Simulation summary

NH$_{4}$NaI$_{2}$ in #111 by r2SCAN+rVV10 → net magnetic moment μ 0.0 μB/atom
NaAlGeO$_{4}$ in #82 by DFT-r2SCAN → net magnetic moment μ 0.0 μB/atom
BeSiAsP in #25 by LAK → net magnetic moment μ 0.0 μB/atom
tetragonal sodium thioantimonate in #114 by r2SCAN+rVV10 → net magnetic moment μ 0.0 μB/atom
Na$_{2}$AgAs in #63 by r2SCAN+rVV10 → net magnetic moment μ 0.0 μB/atom
CrB-type ZrNi by DFT-PBEsol → net magnetic moment μ 0.0 μB/atom
Y$_{2}$NbRu$_{3}$ in #194 by DFT-r2SCAN → net magnetic moment μ 0.0 μB/atom
lead selenite in #11 by DFT-HSE06 → net magnetic moment μ 0.0 μB/atom
Zn$_{2}$BeSi$_{2}$O$_{7}$ in #113 by DFT-r2SCAN → net magnetic moment μ 0.0 μB/atom
magnesium aluminate spinel in #227 by DFT-r2SCAN → net magnetic moment μ 0.0 μB/atom
YSbBr$_{6}$ in #149 by HSE06+D3 → net magnetic moment μ 0.0 μB/atom
fluorite-type palladium dihydride by DFT-r2SCAN → net magnetic moment μ 0.0 μB/atom